r2SCAN predicts that potassium protactinium hafnium nitride (KPaHf$_{2}$N$_{4}$) (R3m) has a formation energy of -1.59 eV per atom.
r²SCAN+rVV10 predicts that As$_{6}$S$_{5}$ (P1) (spin-restricted) has a formation energy of -0.12 eV per atom.
r2SCAN gives Ca3BiBO3 (P63/mmc) (elements: metals) (remark: another defect is cheaper) a lowest energy change on exchanging the positions of two dissimilar atoms of 5.29 eV.
r2SCAN predicts that double perovskite Sr2CdWO6(0 1 1) surface (#14) has a γ$_{surf}$ of 1.12 J/m^2.
the study of adsorption in HSE06+D4 (starting from r²SCAN's structures) gives the potassium triniobate(001) surface (P2$_{1}$/m) (slab: large) an energy of adsorption of OH from the D4-corrected HSE06 hybrid functional of 2.38 eV.
r²SCAN+rVV10 predicts that gallium sulfide (GaS$_{2}$) (P$\bar{1}$) has a ρ of 3.34 g cm⁻³, a ΔE vs. competing phases of 118 meV/atom and an atomisation energy per atom of 3.62 eV per atom.
r2SCAN gives Li$_{4}$Cu$_{2}$AsP (Pmn2$_{1}$) a formation energy of -0.52 eV per atom.
r2SCAN gives the AgGaGe$_{2}$O$_{6}$(11$\bar{1}$) surface (C2/c) a γ$_{surf}$ of 0.88 J/m^2.
r2SCAN predicts that Rh$_{2}$InAl intermetallic (P4/mmm) has a formation energy of -0.82 eV per atom.
r²SCAN+rVV10 gives Sr$_{4}$Mg$_{2}$WTeO$_{12}$ (P$\bar{1}$) an atomic volume of 12.3 Å³ per atom.
r2SCAN gives IrPd$_{2}$Pb$_{6}$ intermetallic (I4/mcm) a magnetic moment per atom of 0.00 μB per atom.
the study of a defect (r²SCAN, against HSE06's band edges, with one trapped carrier's self-interaction removed) gives a Na atom occupying a Mg lattice site in lithium magnesium aluminum telluride (LiMg$_{3}$AlTe$_{5}$) (C222) an energy of formation of the defect with the Fermi energy at the gap centre, in the growth limit that favours it of 0.37 eV.
r2SCAN gives CoIr$_{2}$ intermetallic (R$\bar{3}$m) an atomic volume of 13.3 Å³ per atom.
HSE06 predicts that Ba$_{7}$Cu$_{8}$ZnSi$_{16}$O$_{48}$ (P1) has an atomic volume of 13.8 Å³ per atom.
r2SCAN predicts that neodymium promethium fluoride (NdPmF$_{6}$) (P321) has an atomic volume of 12.7 Å³ per atom.
r2SCAN gives the (011) surface of RuP (Pnma) (remark: on (011), next to Ru) an adsorption energy ΔE$_{ads}$ of H$_{2}$ dissociated into neighboring fragments, calculated with r2SCAN of 0.11 eV.
r2SCAN predicts that the (11$\bar{2}$0) surface plane of iron aluminum germanide (Fe$_{6}$AlGe) (P$\bar{6}$m2) has an electron work function of 4.13 eV.
HSE06 gives sodium lithium oxide (NaLiO) (Pnma) a computed E$_{g}$ (direct) of 4.11 eV.
r2SCAN gives gadolinium thorium uranium oxide (Gd$_{2}$Th$_{2}$UO$_{10}$) (Immm) a G-modulus of 77 GPa and an elastic modulus (E) of 205 GPa.
HSE06 gives gallium aluminum antimonide (GaAl$_{3}$Sb$_{4}$) (Pmn2$_{1}$) a computed band-gap energy of 1.34 eV.
r²SCAN+D4 predicts that Nd$_{7}$O$_{8}$Te$_{2}$ (I4mm) has a formation energy of -3.22 eV per atom.
r²SCAN+U gives magnesium tungsten oxide (Mg$_{4}$W$_{3}$O$_{14}$) (C2/c) a ρ of 6.19 g cm⁻³ and a ΔE vs. competing phases of 102 meV/atom.
r²SCAN+U+rVV10 predicts that copper oxide (Cu$_{17}$O$_{18}$) (P$\bar{1}$) has a ρ of 6.21 g cm⁻³, a ΔE vs. competing phases of 36 meV/atom and a DOS(E$_{F}$) of 0.07 per eV per atom.
r2SCAN gives KAlGeO$_{4}$ (P2$_{1}$) a G-modulus of 27 GPa and an elastic modulus (E) of 67 GPa.
r²SCAN+rVV10 gives Zn$_{4}$GeTe$_{5}$ (P3m1) a G-modulus of 25 GPa and an elastic modulus (E) of 65 GPa.
r2SCAN gives the (010) surface of CaYSc4O8 (Pmn21) an electron work function of 3.24 eV.
RPBE predicts that the K$_{16}$Cd$_{8}$OTe$_{15}$(010) surface (P$\bar{1}$) (remark: relaxed again to a volume 14% larger than its try's) has a H adsorption energy (RPBE) of 1.84 eV.
r2SCAN gives V$_{6}$B$_{12}$H (P$\bar{6}$2m) (spin-restricted) an atomic volume of 7.5 Å³ per atom.
r2SCAN gives the (0001) surface plane of nickel copper oxide (Ni$_{10}$Cu$_{8}$O) (P$\bar{3}$m1) an electron work function of 5.80 eV.
r2SCAN predicts that the (30$\bar{3}$1) surface plane of LaIr$_{2}$Al$_{9}$ intermetallic (P6/mmm) has a γ$_{surf}$ of 1.27 J/m^2.
r²SCAN+U predicts that Sr$_{5}$Ti$_{4}$O$_{11}$(O$_{2}$)$_{2}$ (C2/m) has a magnetic moment per atom of 0.00 μB per atom.
r2SCAN gives cadmium zinc phosphide (CdZnP$_{4}$) (P4$_{1}$) a ρ of 3.90 g cm⁻³, a ΔE vs. competing phases of 16 meV/atom and an atomisation energy per atom of 2.94 eV per atom.